r2SCAN run on Mg2Pd3Zr3 [P6_3/mcm, no. 193] finished: median phonon energy weighted by contribution to the resistivity at 77 K = 12 meV
r2SCAN run on FO4PZr [C2/c, no. 15], absolute temperature 600 K finished: lattice contribution to the thermal conductivity parallel to a = 3.3 W/(m·K), lattice thermal conductivity along the b axis = 1.1 W/(m·K), lattice thermal conductivity κ_l in the c direction = 3.1 W/(m·K)
r2SCAN run on ditantalum silicide (Ta2Si) [I4/mcm, no. 140] finished: √⟨u²⟩ per Cartesian component for Ta at 0 K = 0.027 Å, √⟨u²⟩ per Cartesian component for Si at 0 K = 0.041 Å
r2SCAN run on AsH2ScSr [Cmcm, no. 63], absolute temperature 300 K finished: frequency at 50% cumulative lattice thermal conductivity for 100 nm grains = 102 1/cm, frequency at 90% cumulative lattice thermal conductivity for 100 nm grains = 187 1/cm
r²SCAN + SOC run on BiS3Sc [R3c, no. 161] (remark: The undoped crystal's own electrons and holes change the coefficient by 10 μV/K or more up to 10¹⁸ per cm³ at 900 K, and the second set's often at heavier doping and lower temperature too. Those values hang on the gap, and on giving electrons and holes the same relaxation time. r2SCAN usually makes a gap too narrow. HSE06 gives these bands a gap of 1.61 eV) finished: intrinsic conductivity per unit relaxation time (σ/τ) at T = 600 K = 7e-05 ×10¹⁸ per Ω m s, intrinsic conductivity per unit relaxation time (σ/τ) at T = 900 K = 0.0059 ×10¹⁸ per Ω m s
r2SCAN run on CdO2Zn [Pna2_1, no. 33] finished: calculated energy gap of the non-polar reference = 0.65 eV
r²SCAN+U run on CoO6Pt2 [P-31m, no. 162], absolute temperature 600 K finished: median speed of the phonons responsible for heat conduction along the hardest heat-flow direction = 1.4 km s⁻¹, median lifetime of heat-carrying phonons along the direction of lowest thermal conductivity = 8.6 ps
r²SCAN+U run on Co3FeS4 [P-43m, no. 215] (remark: without LO-TO splitting) finished: top zone-centre optical mode = 364 1/cm